TaNb2WCo8 in P3m1, neutral Co vacancy (site 2 of 4), 36-atom cell, from the pure elements by r2SCAN+rVV10 (remark: doubtful: the cells may be in different spin or electronic states, so their differences needn't come from the stated change) -> formation energy -0.59 eV
LaGaSe2 in C2, neutral La vacancy, 32-atom cell, from the pure elements by PET-OMat-S (machine-learned potential) -> formation energy 4.96 eV